DFT results

Within HSE06 on r²SCAN geometries, an O atom (bonded to 2 In and 1 Zn; 2.90 Å from the defect) (the higher in coupling of 2 such) at an O vacancy (charge 0; the missing O was bonded to 1 In, 2 Ga and 1 Zn; nearest metals In at 1.2 Å, Ga at 1.7 Å, Ga at 2.3 Å, Zn at 2.6 Å and In at 3.6 Å) in amorphous phase of InGaZnO4 (270 K/ps quench) (remark: such values missed their lab check; a learned potential made the glass) is found to have a ¹⁷O C_Q of 6.42 MHz.